Simulation summary

crystal	space group	theory	result
Mg5Ag4In4	I4/m	DFT (r2SCAN)	average QTAIM charge of Mg 1.43 e; average QTAIM charge of Ag -1.60 e; average QTAIM charge of In -0.19 e
thallium cobalt chloride Tl3Co2Cl8	#12	r2SCAN+U+rVV10	distance between the nearest cobalt and chlorine atoms 2.22 angstrom; distance between the nearest thallium and chlorine atoms 3.00 angstrom